DFT results

With HSE06, we obtain for the (11-20) surface plane of CaLa₂P (No. 166) (8.0 Å thick film) (remark: doubtful: it includes the strain energy of another functional's geometry) a surface energy of 0.77 J/m².
Calculations on a V_H⁰ center (6-fold site) in a sheet of LaH₂Cl (cell size N_atoms = 72) with r2SCAN yield an ionization potential of 4.88 eV.
Calculations on a Hf_Mn⁰ center in MnHfF₆ (No. 225) (cell size N_atoms = 32) with PBEsol (remark: doubtful: the moment doesn't fit the electron count, so bands are partly filled on this k-mesh) yield a net spin moment of the cell of 16.07 μB and a largest spin moment on one atom of 4.293 μB.
With rVV10, we obtain for a 2D sheet of CuAlTe₂ (copper aluminum ditelluride) (No. 6) (layer number N = 1) an energy of formation of -0.15 eV per atom.
Calculations on a V_Ga⁰ center (site 4 of 4) in Ga₄Al₃AsSb₆ (No. 1) (cell size N_atoms = 42) with HSE12s (remark: doubtful: a hybrid seldom loses a moment, so this one has probably kept a false state from its start) yield a theoretical gap between filled and empty levels of 0.000 eV, a net spin moment of the cell of 0.000 μB and a largest spin moment on one atom of 0.006 μB.
With PET-MAD-S 1.6+D3(BJ) (machine-learned potential), we obtain for Ba₄Cd₄P₄BrCl₃ (No. 160) a volume of 29.0 Å³ per atom.
Calculations on Pb substituting for Ag (next to 1 Ag, 1 In and 7 La) in La3Ag3In (P-1) (1 in 12) with PBEsol yield a density of states within about 0.4 eV of the Fermi level of 1.109 states/eV per atom.
Calculations on galena (PbS) (Fm-3m) with r2SCAN yield a lattice constant a of 5.975 Å, a density of 7.451 g/cm³, a mean distance to the nearest neighbour of 2.987 Å and a shortest distance between two atoms of 2.987 Å. Measurements on it find a = 5.92 Å (NaCl type, 298 K) and a density of 7.5973 g/cm³ (cubic).
Calculations on a Zr_Zn center in Cu₂ZnGeTe₄ (No. 82) (site fraction 1/4) with r2SCAN yield a lattice constant a of 6.065 Å, a lattice constant c of 12.14 Å, a mean distance from the doped site to its 4 nearest neighbours of 2.774 Å and a change in volume per atom of 2.621 %.
Calculations on an In_Sb⁰ center (site 4 of 5) in In₇P₂Sb₅ (No. 8) (cell size N_atoms = 42) with optB86b-vdW (remark: doubtful: the moment doesn't fit the electron count, so bands are partly filled on this k-mesh) yield a net spin moment of the cell of 0.545 μB and a largest spin moment on one atom of 0.053 μB.
With r2SCAN+rVV10, we obtain for a Bi_S center in 1T-niobium disulfide (No. 164) (site fraction 1/18) a density of states within about 0.4 eV of the Fermi level of 0.457 states/eV per atom.
Calculations on a Nbᵢ⁰ center in YNbO₄ (yttrium niobate) (No. 13) (cell size N_atoms = 24) with HSE06 yield a theoretical widest gap near the Fermi level of 2.677 eV, a theoretical gap between filled and empty levels of 1.081 eV, a net spin moment of the cell of 1 μB and a largest spin moment on one atom of 0.213 μB. Experiment gives undoped YNbO4 (C2/c) an optical gap of 4.1 eV (absorbance spectrum).
Calculations on an As_Te center (next to 4 Cd) in Cd₃HgTe₄ (No. 38) (site fraction 1/16) with LDA (remark: doubtful: it includes the strain energy of another functional's geometry) yield a substitution energy of 1.22 eV.
With PBEsol, we obtain for CdHgTeS (No. 9) an energy of mixing from CdHgS2 and CdHgTe2 in the I-42d structure of 16.08 meV/atom.
Calculations on a Na_Zn center in Cu₂ZnSnS₄ (CZTS) (No. 82) (site fraction 1/4) with HSE06 yield a theoretical widest gap near the Fermi level of 1.385 eV and a theoretical gap between filled and empty levels of 0.000 eV.
Calculations on the (10-10) surface of AuAg5 (P-62m) (17.1 Å film) with PBEsol yield a surface energy of 1.13 J/m².